DFT results

When a recoiling Hf atom in HfO2 (monoclinic baddeleyite structure, axes a < b < c, β = 99°, bonded to 7 O, 192-atom cell at 0 K, kicked about 3° off [010], 38° from pointing at a bonded neighbour, on a line that passes 1.3 Å from the O atom 1.6 Å ahead) is calculated with r2SCAN molecular dynamics (remark: this method missed its lab check in oxides; from the kinematics of one head-on collision with a free atom), the minimum hydrogen ion kinetic energy to reach the recoil threshold for any stable defect is 1840 eV, the minimum helium ion kinetic energy to reach the recoil threshold for any stable defect is 478 eV, the minimum boron ion kinetic energy to reach the recoil threshold for any stable defect is 190 eV, the minimum fluorine ion kinetic energy to reach the recoil threshold for any stable defect is 118 eV, the minimum argon ion kinetic energy to reach the recoil threshold for any stable defect is 68.6 eV and the minimum arsenic ion kinetic energy to reach the recoil threshold for any stable defect is 49.2 eV.

We ran r2SCAN molecular dynamics on the Al primary knock-on atom (PKA) in AlF₃ (α-AlF₃ structure, struck atom bonded to 6 F, 176-atom cell, T = 0 K, recoil along [1 -0.14 -0.86 -0.18] (four-index hexagonal axes), 22° off the nearest bond vector, passing 0.5 Å from the F atom 4.1 Å ahead) (remark: not checked against measurements; from the kinematics of one head-on collision with a free atom) and found that its minimum hydrogen ion kinetic energy to reach the recoil threshold for any stable defect is 387 eV, its minimum helium ion kinetic energy to reach the recoil threshold for any stable defect is 120 eV, its minimum boron ion kinetic energy to reach the recoil threshold for any stable defect is 65.9 eV, its minimum fluorine ion kinetic energy to reach the recoil threshold for any stable defect is 55.5 eV, its minimum argon ion kinetic energy to reach the recoil threshold for any stable defect is 55.9 eV and its minimum arsenic ion kinetic energy to reach the recoil threshold for any stable defect is 69.1 eV.